We ran DFT-r2SCAN on PtAl2 (Fm-3m) (fluorite-type structure, under a constant hydrostatic pressure of 8 GPa, in tension along [100], other stresses relaxed, stress and strain counted from the hydrostatic state) and found that its [010] lateral strain at a longitudinal tensile strain of 1% is -0.4 %, its [010] lateral strain at a longitudinal tensile strain of 2.5% is -1.0 %, its [010] lateral strain at a longitudinal tensile strain of 5% is -2.0 % and its [010] lateral strain at a longitudinal tensile strain of 7.5% is -2.9 %.

When SiO2 (P41212) (α-cristobalite, uniaxial tension along [110], other stresses relaxed) is calculated with DFT-r2SCAN (remark: the structure may change to another form before the highest stress; past the first instability in r2SCAN), the [001] lateral strain at a longitudinal tensile strain of 15% is 3.3 %, the [001] lateral strain at a longitudinal tensile strain of 15.3% is 3.2 %, the [001] lateral strain at a longitudinal tensile strain of 15.6% is 3.2 %, the [001] lateral strain at a longitudinal tensile strain of 16.2% is 3.0 %, the [001] lateral strain at a longitudinal tensile strain of 17.5% is 2.4 % and the [001] lateral strain at a longitudinal tensile strain of 20% is 1.4 %.

We ran DFT-r2SCAN on an ordered alloy with Hf on 1 of 8 Ti sites in TiN (Fm-3m) (neutral Ti7HfN8 cell of symmetry Fm-3m, in tension along [100], other stresses relaxed) and found that its [010] lateral strain at a longitudinal tensile strain of 13.8% is -2.0 %, its [010] lateral strain at a longitudinal tensile strain of 15% is -2.1 % and its [010] lateral strain at a longitudinal tensile strain of 17.5% is -2.4 %.

We ran DFT-r2SCAN on Ru (Fm-3m) (in compression along [110], other stresses relaxed) (remark: past the first instability in r2SCAN) and found that its lateral strain ε_lat parallel to [001] at 16% axial shortening is 13.1 %.

We ran DFT-r2SCAN on NbC (Fm-3m) (under uniaxial tension along [111], all other stress components relaxed) (remark: past the first instability in r2SCAN) and found that its [1-10] lateral strain at a longitudinal tensile strain of 12.5% is -2.5 %, its [1-10] lateral strain at a longitudinal tensile strain of 15% is -2.9 %, its [1-10] lateral strain at a longitudinal tensile strain of 17.5% is -3.3 %, its [1-10] lateral strain at a longitudinal tensile strain of 20% is -3.7 %, its [1-10] lateral strain at a longitudinal tensile strain of 22.5% is -4.2 % and its [1-10] lateral strain at a longitudinal tensile strain of 25% is -4.7 %.

We ran DFT-r2SCAN on AlTi (P4/mmm) (L1_0 structure, uniaxial compression along [110], other stresses relaxed) and found that its lateral strain normal to both the load axis and [001] at 12% axial compression is 1.1 %.